Calculated properties

PdPS [No. 198] was studied in rMS-RPBEl (remark: doubtful: it includes the strain energy of another functional's geometry), where its E_f equals -0.3 eV/atom.

Within r2SCAN, Mg4PdAl [No. 97] is found to have an E_f of -0.3 eV/atom.